Task: estimate the PBE+D3 result for rock salt NaF (+4.5% shear strain between [001] and [110]).
Answer: E(ε) − E(0) 1.925 meV per atom and shear stress 1.101 GPa